DFT results

hydroxylated monoclinic ZrO2(-111) surface (4.5 bridging OH/nm²), Zr atom (in C9H17N2Zr; bonded to 2 N and 5 C, and to 2 O of the surface) of the adsorbed product of the step O-H* + ZrCp(NMe2)3 → O-Zr(C5H5)(NMe2)2* + HNMe2, coverage 0.75 per nm² by HSE06 ΔSCF on r2SCAN+rVV10 geometries (remark: its lab check passed, but had no case like this; its calibration, in a metal, may not carry over; the product may have lower forms; less sure for a transition metal in a compound) -> core-level Zr 3d5/2 binding energy (from the vacuum level of the adsorbate-free surface, calibrated to one measured line) 185.63 eV